DFT results

Within r2SCAN, MgRu₂O₆ [P3̄1m] is found to have a bulk modulus of 127 GPa.

YMgRh4Sb2 [R-3m] was studied in r2SCAN, where its states at the Fermi level equals 0.53 per eV per atom.